Simulation summary

Formula, Case, Method, Remark, Defect-induced band shift relative to the Fermi level in cation plane 7 [eV], Defect-induced band shift relative to the Fermi level in cation plane 8 [eV]
a shorted capacitor of polar (Pca21) Hf0.5Zr0.5O2 (001) between Zr-ended ZrB2(0001) electrodes, "8 cation planes thick, ordered alloy, AlB2-type ZrB2 strained to fit the film, abrupt single-domain model, polarization counted from cubic fluorite, polarized from bottom to top, with one O moved from the film's outermost layer into the electrode at the top interface, one per 79 Å², neutral cell, planes counted from the interface that the polarization points away from", r2SCAN+rVV10, not checked against measurements; the moved atom left the layer that it was put in; the film became distorted at an interface, 0.27, 0.15
"MFM capacitor at V = 0 (film: Pca21 Hf0.5Zr0.5O2 (001), both electrodes: W (110))", "8 cation planes thick, ordered alloy, bcc W strained to fit the film, abrupt single-domain model, polarization counted from cubic fluorite, polarized from bottom to top, with one added H atom in the bottom electrode, one per 79 Å², neutral cell, planes counted from the interface that the polarization points away from", r2SCAN+rVV10, not checked against measurements, 0.00, 0.00
a shorted capacitor of wurtzite Al0.67Sc0.33N (0001) between Pt(111) electrodes, "8 cation planes thick, ordered alloy with zigzag chains of the rarer cation, fcc Pt strained to fit the film, abrupt single-domain model, polarized from bottom to top, with one added N atom in the layer of cation plane 2 from the bottom, one per 55 Å², neutral cell, planes counted from the interface that the polarization points away from", r2SCAN+rVV10, not checked against measurements, 0.03, 0.01
"MFM capacitor at V = 0 (film: Pca21 Hf0.5Zr0.5O2 (001), both electrodes: Mo (110))", "8 cation planes thick, ordered alloy, bcc Mo strained to fit the film, abrupt single-domain model, polarization counted from cubic fluorite, polarized from bottom to top, with one added H atom in the bottom electrode, one per 79 Å², neutral cell, planes counted from the interface that the polarization points away from", r2SCAN+rVV10, not checked against measurements, 0.01, 0.00